Computed values

r²SCAN+rVV10//rev-vdW-DF2 run on SiH2I2 on NiSi(111) (Ni/Si termination) precovered by 1,4-diisopropyl-1,4-diazabutadiene at 0.6 per nm², 1.54 nm² cell, iPr-dad: 1,4-diisopropyl-1,4-diazabutadiene (remark: the same calculation in rev-vdW-DF2 missed its lab check on clean surfaces; an adsorbed state may be short-lived) finished: adsorption energy (negative if bound) = -2.21 eV
DFT-r2SCAN run on non-crystalline Ga-Zn oxide of metal composition Ga:Zn = 1:1, Ga atom (with a share of the trapped electrons; neighbours O at 1.87, 1.92 and 2.12 Å; nearest metal Ga at 2.59 Å; 4.32 Å from the defect) at interstitial H (charge -1; as a hydroxyl; nearest metals Zn at 2.2 Å, Zn at 2.4 Å, Ga at 2.5 Å, Ga at 3.0 Å and Ga at 3.0 Å) (remark: such values missed their lab check; a learned potential made the glass; metals trap two of the electrons; includes a lasting rearrangement of the glass) finished: quadrupole coupling C_Q of ⁷¹Ga = -33.5 MHz, field-gradient asymmetry η = 0.88